[DFT (PBEsol)] sodium bismuth titanate (P4mm) (remark: doubtful: it relaxed to a cell whose proportions differ from the given one's by over 8%): v_t (polycrystal) = 2.357 km s⁻¹, Debye temperature from elastic constants = 340.1 K
[DFT (r2SCAN)] TiFe4Al8 (I4/mmm), at 5 GPa (remark: doubtful): v_t (polycrystal) = 4.641 km s⁻¹, Debye temperature from elastic constants = 644.8 K
[DFT (LDA)] Al2Co2NiRu (P3m1) (remark: doubtful): v_t (polycrystal) = 3.491 km s⁻¹, Debye temperature from elastic constants = 517.9 K
[HSEsol] PdSiTi (P6_3mc): v_t (polycrystal) = 3.391 km s⁻¹, Debye temperature from elastic constants = 460.5 K
[DFT (r2SCAN)] silica (C2/m): v_t (polycrystal) = 6.359 km s⁻¹, Debye temperature from elastic constants = 1042 K; vs measured: SiO2 (amorphous): transverse speed of sound 3.77 km/s, Debye temperature 499.3 K (298 K, from elastic constants, resonance)
[DFT (PBEsol)] Co6HfSc4Ta (I4/mmm): v_t (polycrystal) = 2.714 km s⁻¹, Debye temperature from elastic constants = 368.9 K
[MACE-MPA-0 (machine-learned potential)] BeHgPbSe4 (Ama2): v_t (polycrystal) = 1.215 km s⁻¹, Debye temperature from elastic constants = 133.7 K
[SOGGA] Fe2NNiZn (P4/mmm): v_t (polycrystal) = 3.527 km s⁻¹, Debye temperature from elastic constants = 538.5 K
[PET-OMat-S (machine-learned potential)] MgAg2SnTe3Se (Amm2), Cm order with 42% unlike pairs: v_t (polycrystal) = 1.508 km s⁻¹, Debye temperature from elastic constants = 157.8 K
[PET-MAD-S 1.6 (machine-learned potential)] ordered ScTe0.75Se0.25 (Pm-3m), Imma configuration, 50% heteroatomic pairs: v_t (polycrystal) = 2.414 km s⁻¹, Debye temperature from elastic constants = 277.5 K
[PET-OMAD-S (machine-learned potential)] Cu3AsS4 (Pc): v_t (polycrystal) = 1.913 km s⁻¹, Debye temperature from elastic constants = 246.7 K; vs measured: Cu3AsS4 (phase not stated): transverse speed of sound 3.3 km/s (298 K, ultrasound)
[DFT (PBEsol)] CrF6Ge (R-3): v_t (polycrystal) = 2.199 km s⁻¹, Debye temperature from elastic constants = 302.0 K
[DFT (r2SCAN)] FeGaMnV (F-43m) (remark: doubtful): v_t (polycrystal) = 2.305 km s⁻¹, Debye temperature from elastic constants = 325.9 K
[DFT (r2SCAN)] Ag3CoSr4 (R-3m) (remark: not the ground state): v_t (polycrystal) = 1.669 km s⁻¹, Debye temperature from elastic constants = 180.1 K
[PET-OMAD-S (machine-learned potential)] Li3Pd2PtSi3Y3 (Cc): v_t (polycrystal) = 2.084 km s⁻¹, Debye temperature from elastic constants = 275.5 K
[DFT (PBEsol)] CsGe2H6K (Pm): v_t (polycrystal) = 1.478 km s⁻¹, Debye temperature from elastic constants = 185.5 K
[PBEsol+D3(BJ)] anticotunnite lithium sulfide: v_t (polycrystal) = 4.036 km s⁻¹, Debye temperature from elastic constants = 560.9 K
[DFT (r2SCAN)] AsIn6P4Sb (C222): v_t (polycrystal) = 2.462 km s⁻¹, Debye temperature from elastic constants = 270.4 K
[DFT (PBEsol)] Ca2Se4Ti (Cmmm): v_t (polycrystal) = 2.534 km s⁻¹, Debye temperature from elastic constants = 280.9 K
[DFT (PBEsol)] MnAgTl2Te4 (I-42m): v_t (polycrystal) = 1.159 km s⁻¹, Debye temperature from elastic constants = 120.2 K
[PET-MAD-S 1.6 (machine-learned potential)] C2Hf3S2Ti (P-6m2): v_t (polycrystal) = 3.588 km s⁻¹, Debye temperature from elastic constants = 485.2 K
[DFT (PBEsol)] Rb3SiTe3 (C2/m): v_t (polycrystal) = 1.455 km s⁻¹, Debye temperature from elastic constants = 140.8 K
[DFT (PBEsol)] AuLaO2 (P2/c): v_t (polycrystal) = 1.934 km s⁻¹, Debye temperature from elastic constants = 248.8 K
[PET-OMat-S (machine-learned potential)] BiSbSn2Te5 (P1), P1 configuration, 67% heteroatomic pairs: v_t (polycrystal) = 1.581 km s⁻¹, Debye temperature from elastic constants = 158.6 K
[PET-OMat-S (machine-learned potential)] O6SbSrV (P-1), P-1 configuration, 67% heteroatomic pairs: v_t (polycrystal) = 3.091 km s⁻¹, Debye temperature from elastic constants = 420.8 K
[hybrid DFT (HSE06)] AlAuSr2 (Amm2): v_t (polycrystal) = 1.594 km s⁻¹, Debye temperature from elastic constants = 166.9 K
[DFT (PBEsol)] Pu2Pd2In (P4/mbm) (remark: not the ground state): v_t (polycrystal) = 1.567 km s⁻¹, Debye temperature from elastic constants = 188.5 K
[DFT (LDA)] CdI2O2Sr2 (C2/m): v_t (polycrystal) = 1.896 km s⁻¹, Debye temperature from elastic constants = 218.4 K
[DFT (r2SCAN)] Al3As4B2Sb (Imm2): v_t (polycrystal) = 3.573 km s⁻¹, Debye temperature from elastic constants = 433.2 K
[DFT (r2SCAN)] TiGeO4 (I-4) (remark: doubtful: two programs disagree under PBEsol): v_t (polycrystal) = 2.131 km s⁻¹
[DFT (PBEsol)] Al3CeCo2 (P6/mmm): v_t (polycrystal) = 3.178 km s⁻¹, Debye temperature from elastic constants = 423.0 K
[DFT (PBEsol)] CoIrMoRh (Pmmm): v_t (polycrystal) = 3.510 km s⁻¹, Debye temperature from elastic constants = 492.4 K